Simulation summary

AlAs (space group F-43m), under a constant hydrostatic pressure of 4 GPa, in tension along [111], other stresses relaxed, stress and strain counted from the hydrostatic state by DFT-r2SCAN → smallest aluminum–arsenic separation at maximum stress between atoms that were neighbours at zero strain 2.44 Å, maximum Al–As bond length at peak stress (bonds as defined in the unstrained crystal) 2.86 Å